First-principles data

According to r²SCAN, O at the Σ9 (111)/(-1-15)[1-10] asymmetric tilt grain boundary in fcc Cu (interstitial, 3.01 solute atoms per nm²) (remark: a lower structure may exist) has a nearest-neighbor O-Cu distance (shortest) of 1.93 Å, a q_Bader(O solute) of -1.09 e and a segregation-induced normal expansion of the grain boundary, relative to the undecorated boundary of 0.27 Å.